orthorhombic CuRhSnSe4 (Imma), at 300 K / r2SCAN meta-GGA / heat-carrier mean free path (median): 92 nm / median speed of heat-carrying phonons: 2.2 km s⁻¹ / median lifetime of heat-carrying phonons: 36 ps
tetragonal Ba2Zn2SbAsF2 (P4mm), at 300 K / r2SCAN meta-GGA (remark: These force constants put the top of the spectrum at 286 cm⁻¹, where frozen waves give 309, so the fit is doubtful) / heat-carrier mean free path (median): 20 nm / median speed of heat-carrying phonons: 1.9 km s⁻¹ / median lifetime of heat-carrying phonons: 9.4 ps